DFT results

A rhenium-on-aluminum substitution (Re_Al) in wurtzite AlN (charge -1, spin 5/2, about C3v symmetry, nucleus: Al with 4 N at 1.89 Å, 5.14 Å from the atom with the most spin) was studied in PBEsol on HSE06 geometries (remark: the isotropic part lacks core polarization), where its ²⁷Al Fermi contact coupling A_iso equals 2.97 MHz and its ²⁷Al dipolar hyperfine coupling b (A∥ = a_iso + 2b) equals 0.29 MHz.